Simulation summary

Task: estimate the rev-vdW-DF2 result for N_ad on NiSi(010) (mixed Ni/Si termination) (axes b < a < c, the most weakly bound atom of an adsorbed layer of 5.2 N atoms/nm² (3 per cell), with the others left on the surface, most stable site).
Answer: height of the nitrogen atom over the uppermost atoms of the pristine surface 0.48 Å, distance between N and the closest Si atom 1.75 Å, distance between N and the closest Ni atom 2.07 Å, shortest distance from this nitrogen atom to another nitrogen atom of the layer 2.89 Å and QTAIM charge of N -1.84 e

Task: estimate the rev-vdW-DF2 result for atomic N on the Si-terminated C49-TiSi2(021) surface (axes a < c < b, the most weakly bound atom of an adsorbed layer of 4.9 N atoms/nm² (4 per cell), with the others left on the surface, most stable site) (remark: the real surface would probably be partly covered by its own adatoms).
Answer: height of the nitrogen atom over the uppermost atoms of the pristine surface 0.17 Å, distance between N and the closest Si atom 1.73 Å, distance between N and the closest Ti atom 2.26 Å, shortest distance from this nitrogen atom to another nitrogen atom of the layer 2.72 Å and QTAIM charge of N -2.03 e

Q: What does rev-vdW-DF2 give for the saddle point for N migration into the Si-terminated (011) surface of IrSi (axes b < a < c, the most weakly bound atom of an adsorbed layer of 5.1 N atoms/nm² (4 per cell), with the others left on the surface, between its most stable site up to 2.15 Å deep and that 2.15 to 4.3 Å deep) (remark: the layer reconstructs the surface, and other reconstructions may be lower; a whole plane shifted sideways, so it may depend on the slab's size)?
A: The height of the nitrogen atom over the uppermost atoms of the pristine surface is -4.13 Å, the distance between N and the closest Si atom is 1.85 Å, the distance between N and the closest Ir atom is 1.96 Å, the shortest distance from this nitrogen atom to another nitrogen atom of the layer is 4.77 Å and the QTAIM charge of N is -1.47 e.

Task: estimate the rev-vdW-DF2 result for atomic N on the Al-terminated Al3Ta(110) surface (the most weakly bound atom of an adsorbed layer of 4.3 N atoms/nm² (3 per cell), with the others left on the surface, most stable site).
Answer: height of the nitrogen atom over the uppermost atoms of the pristine surface 0.10 Å, distance between N and the closest Al atom 1.87 Å, distance between N and the closest Ta atom 2.12 Å, shortest distance from this nitrogen atom to another nitrogen atom of the layer 3.15 Å and QTAIM charge of N -2.20 e

Task: estimate the rev-vdW-DF2 result for an adsorbed N atom on the W(110) surface (N adlayer at 10.5 at./nm² (6 at./cell), energetically preferred site of the most weakly held atom, rest of the layer still on the surface).
Answer: height of the nitrogen atom over the uppermost atoms of the pristine surface 1.26 Å, distance between N and the closest W atom 1.93 Å, shortest distance from this nitrogen atom to another nitrogen atom of the layer 2.76 Å and QTAIM charge of N -1.14 e

Q: What does rev-vdW-DF2 give for subsurface interstitial N under the Rh(100) surface (the most weakly bound atom of an adsorbed layer of 5.2 N atoms/nm² (3 per cell), with the others left on the surface, most stable site 2.15 to 4.3 Å deep)?
A: The height of the nitrogen atom over the uppermost atoms of the pristine surface is -3.67 Å, the distance between N and the closest Rh atom is 2.00 Å, the shortest distance from this nitrogen atom to another nitrogen atom of the layer is 5.99 Å and the QTAIM charge of N is -0.83 e.